Calculated properties

With LDA on r2SCAN+rVV10 geometries, we obtain for a vacuum-separated ZrO2 (-111) slab containing 6 cation layers and constructed from the monoclinic structure (space group P21/c) (bare, doped with 1 Ti for Zr per 44 Å² cell, dopants in the middle layers) (remark: not checked against measurements) a solution energy relative to rutile TiO2 and monoclinic ZrO2 of 0.405 eV per Ti and a magnitude of the dopant-induced change in the vacuum potential step across the slab of 0.08 eV.
With PBEsol on r2SCAN+rVV10 geometries, we obtain for a free-standing (001) film of 6 cation layers cut from polar orthorhombic (Pca21) Hf0.5Zr0.5O2 (polar axis c, Hf and Zr in alternate planes, 1×2 cell, with 2 × (OH⁻ added on the positive face and H⁺ added on the negative face), doped with 1 Ti for Hf per 53 Å² cell, dopants in the outermost cation layer at the polarization's positive face) (remark: not checked against measurements) a solution energy relative to rutile TiO2 and monoclinic HfO2 of -0.684 eV per Ti.
With r2SCAN+rVV10, we obtain for an unsupported 6-cation-layer HfO2 (101) slab cleaved from the tetragonal P42/nmc phase (indexed on a 3.6 × 3.6 × 5.2 Å cell, bare, doped with 1 Ti for Hf per 45 Å² cell, dopants in the middle layers) (remark: not checked against measurements) a solution energy relative to rutile TiO2 and monoclinic HfO2 of 0.189 eV per Ti and a magnitude of the dopant-induced change in the vacuum potential step across the slab of 0.01 eV.